Computed values

* Ag2CdGeSe2Te2 (No. 42): SevenNet-0 (machine-learned potential) volume 30 Å³/atom
* HfIrPd (No. 63): HISS density of states within about 0.2 eV of the Fermi level 0.380 states/eV per atom
* ZrTaMo2S8 (No. 25), +1% biaxial strain in the (010) plane: r²SCAN density of states within about 0.4 eV of the Fermi level 0.483 states/eV per atom
* Pt4SeS5Te2 (No. 1): r2SCAN+D3(BJ) lattice constant a 6.300 Å, lattice constant b 6.304 Å, lattice constant c 7.394 Å, density 8.751 g/cm³, mean distance to the nearest neighbour 2.450 Å